First-principles data

Task: estimate the r2SCAN result for an O atom (bonded to 1 In and 2 Ga; 3.79 Å from the defect) at interstitial H (charge +1; as a hydroxyl; nearest metals Zn at 2.3 Å, In at 2.5 Å, Zn at 2.8 Å, In at 2.9 Å and Zn at 3.1 Å) in a-InGaZnO4 (cooling rate 270 K/ps) (remark: not checked against measurements; a learned potential made the glass; without the cell's charged background, about 0.2 eV higher per unit of positive charge; with the core hole its sign may differ).
Answer: initial-state ΔBE(O 1s) vs. the O mean in the defect-free film 0.24 eV and initial-state ΔBE(O 1s) vs. the same atom without the defect 0.00 eV